Calculated properties

bare (100)-oriented Ge surface reconstructed into a p(2×2) pattern of tilted dimers, SiH4 adsorbed, 1.28 nm² cell by r2SCAN+rVV10 → shortest distance from the molecule's H to the surface's Ge 2.02 Å, elongation of the molecule's most stretched Si-H bond on adsorption 4 %